DFT results

revPBE predicts that La2YLuO6 in Pm has an atomic volume of 15.5 Å^3/atom.
DFT (PBEsol) predicts that Hf2Zr4C3N3 in C2/m has a computed energy gap of 0.00 eV.
AM05 gives Cs2SnBr4Cl2 in I4/mmm (fixed Rb2SnBr4Cl2 cell) a computed direct gap Eg,dir of 1.362 eV.
MACE-MPA-0 (machine-learned potential) gives Ag6InSn in P4/mmm an atomic volume of 19.3 Å^3/atom.